Computed values

Crystal, Space group, System, Theory, Remark, Result
LaZn3Si, I4mm, "neutral Zn-on-Si antisite defect (Zn_Si), 25-atom supercell", r²SCAN, -, mean outward NN displacement Δr around the defect 0.018 Å; largest host-atom relaxation distance 0.075 Å
YZr2Ga9, P4/mmm, "neutral Zr-site vacancy (V_Zr), 24-atom supercell", r²SCAN, -, mean outward NN displacement Δr around the defect -0.098 Å; largest host-atom relaxation distance 0.163 Å
ScNi8Au3, R3m, "neutral Ni vacancy (site 1 of 4), 36-atom cell", PBEsol, -, mean outward NN displacement Δr around the defect -0.072 Å; largest host-atom relaxation distance 0.090 Å
In3Al2NP4, Cm, "neutral In vacancy (next to 4 P), 30-atom cell", r²SCAN, -, mean outward NN displacement Δr around the defect -0.423 Å; largest host-atom relaxation distance 1.170 Å
TiTaW2, F-43m, "neutral W-site vacancy (V_W) (next to 4 Ta and 4 W), 32-atom supercell", r²SCAN, -, mean outward NN displacement Δr around the defect -0.173 Å; largest host-atom relaxation distance 0.330 Å
TiNi5As, P4/mmm, "neutral Ti vacancy, 28-atom cell", r²SCAN, -, mean outward NN displacement Δr around the defect -0.038 Å; largest host-atom relaxation distance 0.045 Å
SnGe7SeTe7, P1, "neutral Ge-site vacancy (V_Ge) (site 6 of 7), 32-atom supercell", PBEsol, -, mean outward NN displacement Δr around the defect 0.003 Å; largest host-atom relaxation distance 0.346 Å
Zr3C2S, P63/mmc, "neutral C vacancy, 48-atom cell", r²SCAN, -, mean outward NN displacement Δr around the defect 0.082 Å; largest host-atom relaxation distance 0.086 Å
MoSiC2, R3m, "neutral Mo-site vacancy (V_Mo) (site 1 of 2), 32-atom supercell", r²SCAN, -, mean outward NN displacement Δr around the defect 0.153 Å; largest host-atom relaxation distance 0.236 Å
La4CuZn, P4/mmm, "neutral La-on-Cu antisite defect (La_Cu), 24-atom supercell", r²SCAN, -, mean outward NN displacement Δr around the defect 0.221 Å; largest host-atom relaxation distance 0.416 Å
silver bismuth tungstate (AgBiW2O8), C2/m, "neutral W-site vacancy (V_W) (4-fold site), 24-atom supercell", PBEsol, doubtful: a label or description may not fit the structure that was computed, mean outward NN displacement Δr around the defect 0.359 Å
La5Y3S8, R-3m, "neutral Y vacancy, 32-atom cell", r²SCAN, -, mean outward NN displacement Δr around the defect 0.097 Å; largest host-atom relaxation distance 0.105 Å
InGa3AsSb3, Pmm2, "neutral Sb vacancy (site 2 of 3), 32-atom cell", r²SCAN, -, mean outward NN displacement Δr around the defect -0.224 Å; largest host-atom relaxation distance 0.656 Å
Hf2GeSiO8, C2, "neutral Hf-site vacancy (V_Hf) (site 1 of 2), 24-atom supercell", r²SCAN, -, mean outward NN displacement Δr around the defect 0.196 Å; largest host-atom relaxation distance 0.486 Å
PuPt2, Fd-3m, "neutral Pt-on-Pu antisite defect (Pt_Pu), 24-atom supercell", PBEsol, -, mean outward NN displacement Δr around the defect -0.031 Å; largest host-atom relaxation distance 0.169 Å
Hf5Ta2C7, C2/m, "neutral C-site vacancy (V_C) (site 4 of 4), 42-atom supercell", r²SCAN, -, mean outward NN displacement Δr around the defect 0.094 Å; largest host-atom relaxation distance 0.095 Å
In2Ga5As6Sb, Imm2, "neutral As-site vacancy (V_As) (site 6 of 6), 28-atom supercell", r²SCAN, -, mean outward NN displacement Δr around the defect -0.173 Å; largest host-atom relaxation distance 0.964 Å
ZrFe4Al8, C2/m, "neutral Fe-on-Al antisite defect (Fe_Al) (14-fold site), 26-atom supercell", r²SCAN, -, mean outward NN displacement Δr around the defect -0.024 Å; largest host-atom relaxation distance 0.067 Å
PtAu2Zn, I-4m2, "neutral Pt-on-Au antisite (site 2 of 2), 32-atom cell", r²SCAN, -, mean outward NN displacement Δr around the defect -0.031 Å; largest host-atom relaxation distance 0.068 Å
Mg2Zn5S7, R3m, "neutral Mg-site vacancy (V_Mg) (site 2 of 2), 42-atom supercell", r²SCAN, -, mean outward NN displacement Δr around the defect -0.051 Å; largest host-atom relaxation distance 0.070 Å
CoNi2Zn, I4/mmm, "neutral Ni-site vacancy (V_Ni), 32-atom supercell", PBEsol, -, mean outward NN displacement Δr around the defect -0.022 Å; largest host-atom relaxation distance 0.072 Å
Sc4Pd2CuIn, R-3m, "neutral Sc-on-Cu antisite defect (Sc_Cu), 32-atom supercell", r²SCAN, -, mean outward NN displacement Δr around the defect 0.161 Å; largest host-atom relaxation distance 0.202 Å
ZrPdSn, P6_3/mmc, "neutral Pd-site vacancy (V_Pd), 36-atom supercell", r²SCAN, -, mean outward NN displacement Δr around the defect 0.011 Å; largest host-atom relaxation distance 0.199 Å
Cd2Zn3S3Se2, Cm, "neutral S-site vacancy (V_S) (next to 4 Zn), 30-atom supercell", r²SCAN, -, mean outward NN displacement Δr around the defect 0.057 Å; largest host-atom relaxation distance 0.750 Å
Ti4MnSe8, I-4m2, "neutral Se-site vacancy (V_Se) (4-fold site), 26-atom supercell", PBEsol, -, mean outward NN displacement Δr around the defect 0.766 Å; largest host-atom relaxation distance 2.019 Å
BeCdZn2S4, Cm, "neutral Be-site vacancy (V_Be) (site 2 of 2), 32-atom supercell", r²SCAN, -, mean outward NN displacement Δr around the defect 0.152 Å; largest host-atom relaxation distance 0.311 Å
MnPd9Ga2, P4/mmm, "neutral Pd-site vacancy (V_Pd) (site 3 of 4), 48-atom supercell", r²SCAN, not the ground state, mean outward NN displacement Δr around the defect -0.063 Å; largest host-atom relaxation distance 0.116 Å
AuTeH, P-1, "neutral H-site vacancy (V_H), 36-atom supercell", rVV10, -, mean outward NN displacement Δr around the defect 1.513 Å; largest host-atom relaxation distance 2.841 Å
ZrCu7Al5, C2, "neutral Cu-site vacancy (V_Cu) (site 1 of 3), 26-atom supercell", r²SCAN, -, mean outward NN displacement Δr around the defect -0.012 Å; largest host-atom relaxation distance 0.074 Å
Y2NiGe3, P6/mmm, "neutral Ni-site vacancy (V_Ni), 24-atom supercell", r²SCAN, -, mean outward NN displacement Δr around the defect -0.211 Å; largest host-atom relaxation distance 0.211 Å
Ca2Au8Sn, P-1, "neutral Au-site vacancy (V_Au) (next to 4 Au and 2 Sn), 33-atom supercell", PBEsol, -, mean outward NN displacement Δr around the defect -0.357 Å; largest host-atom relaxation distance 1.300 Å
Ag2Al, Cm, "neutral Ag-site vacancy (V_Ag) (site 3 of 4), 36-atom supercell", r²SCAN, -, mean outward NN displacement Δr around the defect -0.047 Å; largest host-atom relaxation distance 0.153 Å